Relaxed structures from a DFT study of Mg at the Σ19 (331)[1-10] symmetric tilt grain boundary in fcc Cu

They can include metastable forms and reference structures, such as a clean host or a free molecule. Learned potentials proposed many of the starting structures, and made any amorphous part.

A slab (Cu223Mg), relaxed in r2SCAN with the first 40 atoms held:
224
Lattice="10.1135 0 0 5.0567 11.0209 0 0 0 35.09" pbc="T T F"
Cu 2.552 3.727 16.193
Cu 5.08 3.727 16.193
Cu 7.609 3.727 16.193
Cu 10.136 3.727 16.193
Cu 6.344 9.017 16.222
Cu 8.873 9.017 16.222
Cu 11.401 9.017 16.222
Cu 13.929 9.017 16.222
Cu 5.08 7.002 16.866
Cu 7.609 7.002 16.866
Cu 10.136 7.002 16.866
Cu 12.665 7.002 16.866
Cu 1.288 1.802 16.977
Cu 3.816 1.802 16.977
Cu 6.344 1.802 16.977
Cu 8.873 1.802 16.977
Cu 3.816 5.092 17.889
Cu 6.344 5.092 17.889
Cu 8.873 5.092 17.889
Cu 11.401 5.092 17.889
Cu 6.344 10.6 18.014
Cu 8.873 10.6 18.014
Cu 11.401 10.6 18.014
Cu 13.929 10.6 18.014
Cu 3.816 7.354 18.901
Cu 6.344 7.354 18.901
Cu 8.873 7.354 18.901
Cu 11.401 7.354 18.901
Cu 2.552 1.525 19.023
Cu 5.08 1.525 19.023
Cu 7.609 1.525 19.023
Cu 10.136 1.525 19.023
Cu 3.816 3.534 19.698
Cu 6.344 3.534 19.698
Cu 8.873 3.534 19.698
Cu 11.401 3.534 19.698
Cu 5.08 9.261 19.727
Cu 7.609 9.261 19.727
Cu 10.136 9.261 19.727
Cu 12.665 9.261 19.727
Cu 1.294 0.444 6.489
Cu 3.821 0.414 6.471
Cu 6.35 0.402 6.471
Cu 8.881 0.414 6.471
Mg 11.407 3.623 6.502
Cu 5.089 5.945 6.474
Cu 7.612 5.945 6.474
Cu 10.136 5.958 6.462
Cu 12.678 5.958 6.462
Cu 3.854 3.926 7.175
Cu 6.351 3.922 7.167
Cu 8.847 3.926 7.175
Cu 5.088 9.43 7.183
Cu 7.612 9.43 7.183
Cu 10.141 9.421 7.178
Cu 12.673 9.421 7.178
Cu 5.093 1.915 7.949
Cu 7.605 1.915 7.95
Cu 2.584 1.899 7.978
Cu 10.115 1.898 7.978
Cu 3.821 7.439 7.976
Cu 6.349 7.443 7.969
Cu 8.877 7.439 7.976
Cu 11.406 7.435 7.968
Cu 2.547 5.353 8.803
Cu 5.086 5.376 8.832
Cu 7.611 5.376 8.832
Cu 10.149 5.354 8.803
Cu 8.884 10.868 8.844
Cu 11.405 10.879 8.838
Cu 13.926 10.868 8.844
Cu 6.348 10.873 8.853
Cu 3.818 3.317 9.618
Cu 6.348 3.316 9.617
Cu 8.877 3.317 9.618
Cu 11.404 3.316 9.583
Cu 10.143 8.849 9.649
Cu 12.665 8.849 9.649
Cu 5.083 8.85 9.652
Cu 7.612 8.85 9.652
Cu 3.816 6.82 10.445
Cu 8.879 6.82 10.445
Cu 11.405 6.812 10.435
Cu 2.555 1.297 10.459
Cu 5.083 1.297 10.456
Cu 7.613 1.297 10.457
Cu 10.141 1.297 10.459
Cu 6.348 6.825 10.451
Cu 2.553 4.754 11.232
Cu 5.084 4.758 11.245
Cu 7.611 4.758 11.246
Cu 10.142 4.754 11.233
Cu 6.348 10.308 11.313
Cu 8.876 10.31 11.309
Cu 11.405 10.311 11.304
Cu 13.933 10.31 11.308
Cu 1.29 2.724 12.083
Cu 3.82 2.722 12.088
Cu 6.347 2.722 12.086
Cu 8.875 2.722 12.088
Cu 5.081 8.29 12.103
Cu 7.613 8.291 12.103
Cu 10.142 8.289 12.097
Cu 12.666 8.289 12.097
Cu 3.817 6.216 12.857
Cu 6.347 6.219 12.863
Cu 8.877 6.216 12.857
Cu 11.404 6.216 12.852
Cu 2.554 0.719 12.972
Cu 5.083 0.717 12.973
Cu 7.611 0.717 12.972
Cu 10.14 0.719 12.972
Cu 2.555 4.171 13.685
Cu 5.084 4.171 13.69
Cu 7.611 4.171 13.69
Cu 10.14 4.171 13.685
Cu 6.347 9.752 13.81
Cu 8.876 9.752 13.808
Cu 11.404 9.752 13.805
Cu 13.932 9.752 13.808
Cu 5.084 7.678 14.488
Cu 7.614 7.678 14.488
Cu 10.142 7.678 14.485
Cu 12.669 7.679 14.485
Cu 1.292 2.162 14.575
Cu 3.821 2.161 14.575
Cu 6.349 2.16 14.575
Cu 8.877 2.161 14.575
Cu 3.818 5.635 15.271
Cu 6.347 5.635 15.273
Cu 8.876 5.635 15.271
Cu 11.404 5.635 15.27
Cu 2.553 0.103 15.591
Cu 5.082 0.102 15.592
Cu 7.61 0.103 15.592
Cu 10.138 0.103 15.591
Cu 5.08 5.649 20.299
Cu 7.609 5.649 20.299
Cu 10.137 5.649 20.298
Cu 12.665 5.649 20.298
Cu 1.288 0.157 20.624
Cu 3.817 0.157 20.624
Cu 6.345 0.157 20.624
Cu 8.873 0.157 20.624
Cu 3.814 7.695 21.319
Cu 6.342 7.695 21.319
Cu 8.87 7.694 21.319
Cu 11.399 7.695 21.319
Cu 2.55 2.191 21.416
Cu 5.079 2.191 21.416
Cu 7.607 2.192 21.416
Cu 10.136 2.191 21.416
Cu 3.813 4.269 22.095
Cu 6.342 4.269 22.095
Cu 8.87 4.269 22.095
Cu 11.398 4.269 22.095
Cu 5.078 9.709 22.215
Cu 7.606 9.709 22.215
Cu 10.135 9.71 22.215
Cu 12.663 9.71 22.215
Cu 5.078 6.257 22.92
Cu 7.606 6.257 22.92
Cu 10.134 6.257 22.92
Cu 12.663 6.257 22.92
Cu 1.286 0.733 23.042
Cu 3.814 0.733 23.041
Cu 6.343 0.733 23.042
Cu 8.871 0.733 23.042
Cu 2.551 2.803 23.804
Cu 5.08 2.803 23.804
Cu 7.608 2.803 23.804
Cu 10.136 2.803 23.804
Cu 3.815 8.259 23.815
Cu 6.343 8.259 23.815
Cu 8.871 8.259 23.815
Cu 11.4 8.259 23.815
Cu 3.814 4.83 24.587
Cu 6.343 4.83 24.587
Cu 8.871 4.83 24.587
Cu 11.399 4.83 24.587
Cu 5.078 10.301 24.665
Cu 7.607 10.3 24.665
Cu 10.135 10.3 24.665
Cu 12.663 10.301 24.665
Cu 5.079 6.823 25.436
Cu 7.607 6.823 25.436
Cu 10.136 6.823 25.436
Cu 12.664 6.823 25.436
Cu 1.287 1.327 25.458
Cu 3.815 1.327 25.458
Cu 6.344 1.327 25.458
Cu 8.872 1.327 25.458
Cu 2.55 3.382 26.228
Cu 5.078 3.382 26.228
Cu 7.607 3.382 26.228
Cu 10.135 3.382 26.229
Cu 6.343 8.855 26.263
Cu 8.871 8.855 26.263
Cu 11.4 8.855 26.263
Cu 13.928 8.855 26.263
Cu 3.814 5.425 27.104
Cu 6.343 5.425 27.104
Cu 8.871 5.425 27.104
Cu 11.4 5.425 27.104
Cu 5.08 10.936 27.141
Cu 7.608 10.936 27.141
Cu 10.136 10.936 27.141
Cu 12.665 10.936 27.141
Cu 1.287 1.922 27.895
Cu 3.815 1.922 27.895
Cu 6.343 1.922 27.895
Cu 8.872 1.922 27.895
Cu 5.079 7.401 27.912
Cu 7.608 7.401 27.911
Cu 10.136 7.401 27.912
Cu 12.664 7.401 27.912
Cu 2.551 3.931 28.595
Cu 5.079 3.931 28.595
Cu 7.608 3.931 28.595
Cu 10.136 3.931 28.595
Cu 6.345 9.416 28.614
Cu 8.873 9.416 28.614
Cu 11.402 9.416 28.614
Cu 13.93 9.416 28.614

A slab (Cu224Mg), relaxed in r2SCAN with the first 40 atoms held:
225
Lattice="10.1135 0 0 5.0567 11.0209 0 0 0 35.09" pbc="T T F"
Cu 2.552 3.727 16.193
Cu 5.08 3.727 16.193
Cu 7.609 3.727 16.193
Cu 10.136 3.727 16.193
Cu 6.344 9.017 16.222
Cu 8.873 9.017 16.222
Cu 11.401 9.017 16.222
Cu 13.929 9.017 16.222
Cu 5.08 7.002 16.866
Cu 7.609 7.002 16.866
Cu 10.136 7.002 16.866
Cu 12.665 7.002 16.866
Cu 1.288 1.802 16.977
Cu 3.816 1.802 16.977
Cu 6.344 1.802 16.977
Cu 8.873 1.802 16.977
Cu 3.816 5.092 17.889
Cu 6.344 5.092 17.889
Cu 8.873 5.092 17.889
Cu 11.401 5.092 17.889
Cu 6.344 10.6 18.014
Cu 8.873 10.6 18.014
Cu 11.401 10.6 18.014
Cu 13.929 10.6 18.014
Cu 3.816 7.354 18.901
Cu 6.344 7.354 18.901
Cu 8.873 7.354 18.901
Cu 11.401 7.354 18.901
Cu 2.552 1.525 19.023
Cu 5.08 1.525 19.023
Cu 7.609 1.525 19.023
Cu 10.136 1.525 19.023
Cu 3.816 3.534 19.698
Cu 6.344 3.534 19.698
Cu 8.873 3.534 19.698
Cu 11.401 3.534 19.698
Cu 5.08 9.261 19.727
Cu 7.609 9.261 19.727
Cu 10.136 9.261 19.727
Cu 12.665 9.261 19.727
Mg 11.404 8.087 5.445
Cu 6.35 0.363 6.443
Cu 10.156 5.904 6.441
Cu 12.657 5.905 6.441
Cu 1.293 0.412 6.467
Cu 3.815 0.409 6.46
Cu 8.885 0.408 6.46
Cu 5.079 5.917 6.457
Cu 7.621 5.917 6.457
Cu 3.824 3.9 7.162
Cu 6.35 3.903 7.155
Cu 8.876 3.899 7.162
Cu 11.407 3.888 7.164
Cu 5.09 9.427 7.178
Cu 7.609 9.427 7.179
Cu 10.121 9.461 7.22
Cu 12.691 9.46 7.219
Cu 2.56 1.908 7.948
Cu 5.093 1.899 7.937
Cu 7.605 1.898 7.937
Cu 10.137 1.908 7.949
Cu 3.818 7.429 7.944
Cu 8.879 7.429 7.944
Cu 6.348 7.426 7.952
Cu 11.405 7.423 7.994
Cu 2.557 5.351 8.823
Cu 5.082 5.362 8.812
Cu 7.614 5.362 8.812
Cu 10.138 5.351 8.823
Cu 6.347 10.884 8.839
Cu 8.87 10.894 8.853
Cu 11.404 10.898 8.87
Cu 13.938 10.895 8.853
Cu 3.822 3.303 9.613
Cu 6.347 3.306 9.609
Cu 8.873 3.302 9.614
Cu 11.404 3.304 9.615
Cu 5.08 8.849 9.633
Cu 7.613 8.848 9.634
Cu 10.139 8.855 9.652
Cu 12.667 8.856 9.652
Cu 3.819 6.817 10.435
Cu 6.347 6.819 10.435
Cu 8.875 6.817 10.436
Cu 11.404 6.812 10.443
Cu 2.551 1.297 10.466
Cu 5.081 1.301 10.469
Cu 7.614 1.301 10.469
Cu 10.143 1.297 10.465
Cu 2.555 4.752 11.244
Cu 5.083 4.757 11.233
Cu 7.612 4.757 11.233
Cu 10.138 4.752 11.244
Cu 6.347 10.305 11.302
Cu 8.875 10.308 11.31
Cu 11.404 10.311 11.322
Cu 13.932 10.308 11.31
Cu 1.289 2.724 12.091
Cu 3.817 2.724 12.092
Cu 6.347 2.725 12.089
Cu 8.876 2.724 12.091
Cu 5.082 8.287 12.091
Cu 7.611 8.287 12.09
Cu 10.14 8.287 12.095
Cu 12.666 8.287 12.095
Cu 3.819 6.217 12.856
Cu 6.347 6.217 12.854
Cu 8.874 6.217 12.856
Cu 11.403 6.215 12.858
Cu 2.554 0.716 12.973
Cu 5.082 0.718 12.979
Cu 7.611 0.718 12.979
Cu 10.139 0.715 12.974
Cu 2.555 4.172 13.692
Cu 5.083 4.174 13.686
Cu 7.612 4.174 13.686
Cu 10.14 4.172 13.693
Cu 6.347 9.749 13.804
Cu 8.876 9.749 13.807
Cu 11.404 9.749 13.812
Cu 13.932 9.749 13.805
Cu 5.085 7.678 14.483
Cu 7.613 7.678 14.483
Cu 10.141 7.678 14.484
Cu 12.669 7.678 14.483
Cu 1.292 2.16 14.575
Cu 3.82 2.161 14.576
Cu 6.349 2.164 14.576
Cu 8.877 2.162 14.577
Cu 3.82 5.636 15.273
Cu 6.347 5.635 15.272
Cu 8.874 5.636 15.273
Cu 11.403 5.636 15.273
Cu 2.553 0.102 15.59
Cu 5.082 0.103 15.591
Cu 7.611 0.103 15.591
Cu 10.138 0.102 15.59
Cu 5.08 5.649 20.299
Cu 7.608 5.648 20.299
Cu 10.136 5.649 20.3
Cu 12.665 5.649 20.3
Cu 1.288 0.157 20.624
Cu 3.817 0.157 20.624
Cu 6.345 0.157 20.624
Cu 8.873 0.157 20.625
Cu 3.814 7.694 21.319
Cu 6.342 7.694 21.319
Cu 8.87 7.694 21.319
Cu 11.399 7.694 21.319
Cu 2.55 2.191 21.416
Cu 5.079 2.192 21.416
Cu 7.607 2.192 21.416
Cu 10.136 2.192 21.416
Cu 3.813 4.269 22.095
Cu 6.342 4.269 22.096
Cu 8.87 4.269 22.095
Cu 11.398 4.269 22.094
Cu 5.078 9.71 22.215
Cu 7.606 9.709 22.215
Cu 10.135 9.709 22.215
Cu 12.663 9.709 22.215
Cu 5.078 6.257 22.921
Cu 7.606 6.257 22.921
Cu 10.134 6.257 22.922
Cu 12.663 6.257 22.921
Cu 1.286 0.733 23.041
Cu 3.814 0.733 23.042
Cu 6.343 0.733 23.041
Cu 8.871 0.733 23.042
Cu 2.551 2.803 23.804
Cu 5.079 2.803 23.804
Cu 7.608 2.803 23.804
Cu 10.136 2.803 23.804
Cu 3.815 8.259 23.815
Cu 6.343 8.259 23.814
Cu 8.872 8.259 23.815
Cu 11.4 8.259 23.815
Cu 3.814 4.83 24.587
Cu 6.343 4.83 24.588
Cu 8.871 4.83 24.587
Cu 11.399 4.83 24.587
Cu 5.079 10.301 24.665
Cu 7.607 10.301 24.665
Cu 10.135 10.301 24.664
Cu 12.664 10.301 24.665
Cu 5.079 6.823 25.436
Cu 7.607 6.823 25.436
Cu 10.136 6.823 25.437
Cu 12.664 6.823 25.437
Cu 1.287 1.327 25.458
Cu 3.815 1.327 25.458
Cu 6.344 1.327 25.458
Cu 8.872 1.327 25.458
Cu 2.55 3.383 26.228
Cu 5.079 3.383 26.229
Cu 7.607 3.383 26.229
Cu 10.135 3.383 26.229
Cu 6.343 8.855 26.263
Cu 8.871 8.855 26.263
Cu 11.4 8.855 26.264
Cu 13.928 8.855 26.263
Cu 3.815 5.426 27.105
Cu 6.343 5.426 27.105
Cu 8.871 5.426 27.105
Cu 11.4 5.426 27.104
Cu 5.08 10.936 27.141
Cu 7.608 10.936 27.141
Cu 10.137 10.936 27.141
Cu 12.665 10.936 27.141
Cu 1.287 1.922 27.895
Cu 3.815 1.922 27.895
Cu 6.344 1.922 27.895
Cu 8.872 1.922 27.895
Cu 5.08 7.402 27.912
Cu 7.608 7.402 27.912
Cu 10.136 7.402 27.912
Cu 12.665 7.402 27.912
Cu 2.551 3.931 28.595
Cu 5.08 3.931 28.595
Cu 7.608 3.931 28.595
Cu 10.136 3.931 28.595
Cu 6.345 9.417 28.614
Cu 8.873 9.417 28.614
Cu 11.402 9.417 28.614
Cu 13.93 9.417 28.614

A slab (Cu223Mg), relaxed in r2SCAN with the first 40 atoms held:
224
Lattice="10.1135 0 0 5.0567 11.0209 0 0 0 35.09" pbc="T T F"
Cu 2.552 3.727 16.193
Cu 5.08 3.727 16.193
Cu 7.609 3.727 16.193
Cu 10.136 3.727 16.193
Cu 6.344 9.017 16.222
Cu 8.873 9.017 16.222
Cu 11.401 9.017 16.222
Cu 13.929 9.017 16.222
Cu 5.08 7.002 16.866
Cu 7.609 7.002 16.866
Cu 10.136 7.002 16.866
Cu 12.665 7.002 16.866
Cu 1.288 1.802 16.977
Cu 3.816 1.802 16.977
Cu 6.344 1.802 16.977
Cu 8.873 1.802 16.977
Cu 3.816 5.092 17.889
Cu 6.344 5.092 17.889
Cu 8.873 5.092 17.889
Cu 11.401 5.092 17.889
Cu 6.344 10.6 18.014
Cu 8.873 10.6 18.014
Cu 11.401 10.6 18.014
Cu 13.929 10.6 18.014
Cu 3.816 7.354 18.901
Cu 6.344 7.354 18.901
Cu 8.873 7.354 18.901
Cu 11.401 7.354 18.901
Cu 2.552 1.525 19.023
Cu 5.08 1.525 19.023
Cu 7.609 1.525 19.023
Cu 10.136 1.525 19.023
Cu 3.816 3.534 19.698
Cu 6.344 3.534 19.698
Cu 8.873 3.534 19.698
Cu 11.401 3.534 19.698
Cu 5.08 9.261 19.727
Cu 7.609 9.261 19.727
Cu 10.136 9.261 19.727
Cu 12.665 9.261 19.727
Cu 5.086 5.948 6.358
Cu 1.294 0.433 6.452
Cu 3.827 0.448 6.458
Cu 6.343 0.448 6.458
Cu 8.876 0.433 6.452
Cu 7.601 5.922 6.476
Cu 10.143 5.932 6.47
Cu 12.684 5.921 6.476
Cu 3.801 3.861 7.049
Cu 6.37 3.863 7.051
Cu 5.085 9.454 7.15
Cu 8.887 3.904 7.152
Cu 11.397 3.904 7.152
Cu 7.629 9.463 7.159
Cu 10.142 9.451 7.168
Cu 12.655 9.463 7.158
Cu 2.546 1.916 7.948
Cu 5.084 1.943 7.949
Cu 7.622 1.916 7.948
Cu 10.141 1.912 7.945
Cu 3.803 7.485 7.91
Cu 6.364 7.484 7.91
Cu 8.88 7.454 7.947
Cu 11.402 7.454 7.946
Mg 5.082 5.347 8.755
Cu 2.503 5.363 8.816
Cu 7.661 5.364 8.816
Cu 10.139 5.372 8.819
Cu 6.345 10.88 8.827
Cu 8.876 10.898 8.831
Cu 11.403 10.898 8.831
Cu 13.934 10.88 8.827
Cu 3.79 3.273 9.625
Cu 6.374 3.273 9.625
Cu 8.884 3.303 9.617
Cu 11.394 3.303 9.617
Cu 5.082 8.839 9.623
Cu 7.616 8.863 9.631
Cu 10.139 8.866 9.634
Cu 12.662 8.863 9.631
Cu 8.883 6.836 10.439
Cu 11.396 6.836 10.439
Cu 2.542 1.278 10.464
Cu 5.082 1.29 10.463
Cu 7.623 1.278 10.465
Cu 10.139 1.286 10.456
Cu 3.795 6.846 10.453
Cu 6.37 6.846 10.452
Cu 2.56 4.761 11.229
Cu 7.604 4.762 11.229
Cu 10.139 4.763 11.236
Cu 5.082 4.743 11.273
Cu 6.343 10.297 11.299
Cu 8.875 10.309 11.303
Cu 11.404 10.309 11.304
Cu 13.936 10.297 11.299
Cu 1.289 2.723 12.085
Cu 3.815 2.714 12.094
Cu 6.349 2.713 12.094
Cu 8.875 2.724 12.085
Cu 5.082 8.288 12.098
Cu 7.618 8.3 12.105
Cu 10.139 8.296 12.098
Cu 12.659 8.3 12.104
Cu 3.817 6.221 12.86
Cu 6.347 6.22 12.86
Cu 8.873 6.22 12.853
Cu 11.404 6.22 12.853
Cu 2.551 0.713 12.972
Cu 5.082 0.713 12.974
Cu 7.614 0.712 12.972
Cu 10.139 0.714 12.968
Cu 2.555 4.173 13.684
Cu 5.083 4.166 13.703
Cu 7.611 4.172 13.684
Cu 10.139 4.174 13.684
Cu 6.346 9.75 13.807
Cu 8.877 9.753 13.811
Cu 11.402 9.753 13.811
Cu 13.933 9.75 13.807
Cu 5.084 7.68 14.487
Cu 7.613 7.679 14.488
Cu 10.141 7.678 14.485
Cu 12.669 7.678 14.487
Cu 1.291 2.161 14.573
Cu 3.819 2.156 14.576
Cu 6.35 2.157 14.576
Cu 8.878 2.161 14.573
Cu 3.818 5.636 15.271
Cu 6.348 5.636 15.272
Cu 8.876 5.635 15.269
Cu 11.403 5.635 15.27
Cu 2.552 0.102 15.591
Cu 5.082 0.103 15.595
Cu 7.611 0.103 15.591
Cu 10.138 0.103 15.59
Cu 5.08 5.649 20.298
Cu 7.609 5.649 20.299
Cu 10.137 5.649 20.298
Cu 12.665 5.649 20.299
Cu 1.289 0.157 20.624
Cu 3.817 0.157 20.624
Cu 6.345 0.157 20.624
Cu 8.873 0.157 20.624
Cu 3.814 7.695 21.319
Cu 6.342 7.695 21.319
Cu 8.871 7.694 21.319
Cu 11.399 7.695 21.319
Cu 2.551 2.192 21.416
Cu 5.079 2.192 21.416
Cu 7.607 2.192 21.416
Cu 10.136 2.192 21.416
Cu 3.813 4.269 22.095
Cu 6.342 4.269 22.094
Cu 8.87 4.269 22.094
Cu 11.399 4.269 22.094
Cu 5.078 9.71 22.215
Cu 7.606 9.709 22.215
Cu 10.135 9.709 22.215
Cu 12.663 9.709 22.215
Cu 5.078 6.257 22.92
Cu 7.606 6.257 22.92
Cu 10.134 6.257 22.92
Cu 12.663 6.257 22.92
Cu 1.286 0.733 23.041
Cu 3.814 0.733 23.042
Cu 6.342 0.733 23.042
Cu 8.871 0.733 23.041
Cu 2.551 2.803 23.804
Cu 5.079 2.803 23.804
Cu 7.608 2.803 23.804
Cu 10.136 2.803 23.803
Cu 3.815 8.259 23.815
Cu 6.343 8.259 23.815
Cu 8.871 8.259 23.815
Cu 11.4 8.259 23.815
Cu 3.814 4.83 24.587
Cu 6.342 4.83 24.587
Cu 8.871 4.83 24.587
Cu 11.399 4.83 24.587
Cu 5.078 10.301 24.665
Cu 7.606 10.3 24.665
Cu 10.135 10.3 24.665
Cu 12.663 10.3 24.665
Cu 5.079 6.823 25.436
Cu 7.607 6.823 25.436
Cu 10.135 6.823 25.436
Cu 12.664 6.823 25.436
Cu 1.286 1.327 25.458
Cu 3.815 1.327 25.458
Cu 6.343 1.327 25.458
Cu 8.871 1.327 25.458
Cu 2.55 3.383 26.229
Cu 5.078 3.382 26.229
Cu 7.606 3.382 26.229
Cu 10.135 3.382 26.229
Cu 6.343 8.855 26.264
Cu 8.871 8.855 26.264
Cu 11.399 8.855 26.264
Cu 13.928 8.855 26.264
Cu 3.814 5.426 27.104
Cu 6.343 5.426 27.104
Cu 8.871 5.426 27.104
Cu 11.399 5.426 27.104
Cu 5.079 10.936 27.142
Cu 7.608 10.936 27.142
Cu 10.136 10.936 27.142
Cu 12.664 10.936 27.141
Cu 1.286 1.922 27.895
Cu 3.814 1.922 27.896
Cu 6.343 1.922 27.895
Cu 8.871 1.922 27.895
Cu 5.079 7.401 27.912
Cu 7.607 7.401 27.912
Cu 10.136 7.401 27.912
Cu 12.664 7.401 27.912
Cu 2.55 3.932 28.595
Cu 5.079 3.932 28.595
Cu 7.607 3.932 28.595
Cu 10.136 3.932 28.595
Cu 6.345 9.417 28.615
Cu 8.873 9.417 28.615
Cu 11.401 9.417 28.614
Cu 13.93 9.417 28.615

A slab (Cu223Mg), relaxed in r2SCAN with the first 40 atoms held:
224
Lattice="10.1135 0 0 5.0567 11.0209 0 0 0 35.09" pbc="T T F"
Cu 2.552 3.727 16.193
Cu 5.08 3.727 16.193
Cu 7.609 3.727 16.193
Cu 10.136 3.727 16.193
Cu 6.344 9.017 16.222
Cu 8.873 9.017 16.222
Cu 11.401 9.017 16.222
Cu 13.929 9.017 16.222
Cu 5.08 7.002 16.866
Cu 7.609 7.002 16.866
Cu 10.136 7.002 16.866
Cu 12.665 7.002 16.866
Cu 1.288 1.802 16.977
Cu 3.816 1.802 16.977
Cu 6.344 1.802 16.977
Cu 8.873 1.802 16.977
Cu 3.816 5.092 17.889
Cu 6.344 5.092 17.889
Cu 8.873 5.092 17.889
Cu 11.401 5.092 17.889
Cu 6.344 10.6 18.014
Cu 8.873 10.6 18.014
Cu 11.401 10.6 18.014
Cu 13.929 10.6 18.014
Cu 3.816 7.354 18.901
Cu 6.344 7.354 18.901
Cu 8.873 7.354 18.901
Cu 11.401 7.354 18.901
Cu 2.552 1.525 19.023
Cu 5.08 1.525 19.023
Cu 7.609 1.525 19.023
Cu 10.136 1.525 19.023
Cu 3.816 3.534 19.698
Cu 6.344 3.534 19.698
Cu 8.873 3.534 19.698
Cu 11.401 3.534 19.698
Cu 5.08 9.261 19.727
Cu 7.609 9.261 19.727
Cu 10.136 9.261 19.727
Cu 12.665 9.261 19.727
Cu 1.293 0.405 6.469
Cu 3.822 0.405 6.469
Cu 6.35 0.405 6.47
Cu 8.879 0.405 6.469
Cu 5.086 5.934 6.473
Cu 7.615 5.934 6.473
Cu 10.143 5.934 6.473
Cu 12.671 5.934 6.473
Cu 3.822 3.913 7.164
Cu 6.351 3.913 7.163
Cu 8.879 3.913 7.163
Cu 11.407 3.913 7.164
Cu 5.086 9.42 7.179
Cu 7.614 9.42 7.179
Cu 10.142 9.42 7.179
Cu 12.671 9.42 7.179
Cu 2.556 1.915 7.945
Cu 5.085 1.915 7.945
Cu 7.613 1.915 7.945
Cu 10.142 1.915 7.944
Cu 3.821 7.435 7.966
Cu 6.349 7.435 7.966
Cu 8.877 7.435 7.966
Cu 11.406 7.435 7.967
Cu 2.556 5.365 8.825
Cu 5.084 5.364 8.825
Cu 7.612 5.365 8.825
Cu 10.141 5.365 8.825
Cu 6.348 10.881 8.837
Cu 8.876 10.881 8.837
Cu 11.405 10.881 8.837
Cu 13.933 10.881 8.837
Cu 3.819 3.308 9.616
Cu 6.348 3.308 9.615
Cu 8.876 3.308 9.615
Cu 11.404 3.308 9.615
Cu 5.083 8.851 9.645
Cu 7.611 8.851 9.645
Cu 10.14 8.851 9.645
Cu 12.668 8.851 9.645
Cu 3.819 6.821 10.444
Cu 6.348 6.821 10.444
Cu 8.876 6.821 10.444
Cu 11.404 6.821 10.444
Cu 2.555 1.294 10.456
Cu 5.083 1.294 10.456
Cu 7.612 1.294 10.456
Cu 10.14 1.294 10.456
Cu 2.555 4.756 11.241
Cu 5.083 4.756 11.241
Cu 7.611 4.756 11.241
Cu 10.14 4.756 11.24
Cu 6.348 10.308 11.304
Cu 8.876 10.308 11.304
Cu 11.404 10.309 11.304
Cu 13.933 10.308 11.304
Cu 1.29 2.72 12.087
Cu 3.819 2.72 12.087
Cu 6.347 2.72 12.087
Cu 8.875 2.72 12.087
Cu 5.083 8.291 12.099
Cu 7.611 8.291 12.099
Cu 10.14 8.291 12.099
Cu 12.668 8.291 12.099
Cu 3.818 6.218 12.858
Cu 6.346 6.218 12.858
Cu 8.875 6.217 12.858
Cu 11.403 6.217 12.858
Cu 2.554 0.716 12.972
Cu 5.082 0.716 12.972
Cu 7.611 0.716 12.972
Cu 10.139 0.716 12.971
Cu 2.554 4.17 13.688
Cu 5.083 4.17 13.688
Cu 7.611 4.17 13.688
Cu 10.139 4.17 13.688
Cu 6.347 9.751 13.807
Cu 8.875 9.751 13.807
Cu 11.404 9.751 13.807
Cu 13.932 9.751 13.807
Cu 5.084 7.679 14.486
Cu 7.613 7.679 14.487
Cu 10.141 7.679 14.486
Cu 12.669 7.679 14.486
Cu 1.292 2.159 14.575
Cu 3.82 2.159 14.575
Cu 6.348 2.159 14.575
Cu 8.877 2.159 14.575
Cu 3.818 5.635 15.271
Cu 6.347 5.635 15.271
Cu 8.875 5.635 15.271
Cu 11.404 5.635 15.271
Cu 2.553 0.102 15.591
Cu 5.082 0.102 15.591
Cu 7.61 0.102 15.591
Cu 10.138 0.103 15.591
Cu 5.08 5.65 20.297
Cu 7.608 5.65 20.297
Cu 10.137 5.651 20.294
Cu 12.666 5.651 20.298
Cu 1.289 0.155 20.628
Cu 3.817 0.155 20.627
Cu 6.345 0.155 20.627
Cu 8.874 0.155 20.628
Cu 3.815 7.702 21.317
Cu 6.342 7.702 21.317
Cu 8.87 7.702 21.316
Cu 11.4 7.702 21.316
Cu 2.551 2.185 21.417
Cu 5.079 2.185 21.417
Cu 7.608 2.185 21.417
Cu 10.136 2.185 21.419
Cu 3.814 4.266 22.09
Cu 6.342 4.265 22.09
Cu 8.871 4.269 22.087
Cu 11.397 4.269 22.087
Cu 5.078 9.714 22.221
Cu 7.607 9.713 22.225
Cu 10.135 9.71 22.217
Cu 12.663 9.713 22.225
Cu 5.078 6.26 22.909
Cu 7.604 6.262 22.908
Cu 10.134 6.266 22.905
Cu 12.664 6.262 22.908
Cu 1.288 0.725 23.056
Cu 3.815 0.724 23.053
Cu 6.342 0.724 23.053
Cu 8.869 0.724 23.057
Cu 2.544 2.799 23.796
Cu 5.079 2.791 23.799
Cu 7.614 2.799 23.796
Cu 10.136 2.795 23.803
Cu 3.816 8.268 23.815
Cu 6.342 8.268 23.815
Cu 8.869 8.264 23.815
Cu 11.401 8.264 23.815
Cu 3.816 4.821 24.566
Cu 6.341 4.821 24.566
Cu 8.875 4.834 24.562
Cu 11.395 4.834 24.562
Cu 5.078 10.299 24.687
Cu 7.613 10.297 24.702
Cu 10.135 10.287 24.687
Cu 12.656 10.298 24.702
Cu 5.079 6.82 25.418
Cu 7.599 6.816 25.413
Cu 10.135 6.829 25.416
Cu 12.672 6.816 25.413
Cu 1.282 1.322 25.479
Cu 3.796 1.334 25.465
Cu 6.362 1.334 25.465
Cu 8.876 1.322 25.478
Cu 2.531 3.399 26.21
Cu 5.078 3.372 26.218
Cu 7.625 3.399 26.21
Cu 10.135 3.387 26.216
Cu 6.335 8.842 26.279
Cu 8.851 8.817 26.293
Cu 11.42 8.817 26.293
Cu 13.935 8.841 26.278
Cu 3.819 5.403 27.061
Cu 6.338 5.403 27.061
Cu 8.876 5.426 27.059
Cu 11.394 5.426 27.059
Cu 5.079 10.938 27.184
Cu 7.565 10.936 27.21
Cu 12.707 10.936 27.21
Mg 10.136 10.946 27.33
Cu 1.276 1.963 27.909
Cu 3.76 2.045 27.897
Cu 6.398 2.046 27.897
Cu 8.881 1.964 27.908
Cu 5.079 7.35 27.917
Cu 7.579 7.329 27.912
Cu 12.693 7.329 27.913
Cu 10.136 7.36 27.919
Cu 2.526 4.021 28.609
Cu 5.079 3.995 28.609
Cu 7.633 4.021 28.609
Cu 10.136 3.982 28.59
Cu 6.327 9.36 28.635
Cu 13.948 9.36 28.634
Cu 8.812 9.261 28.709
Cu 11.462 9.262 28.708
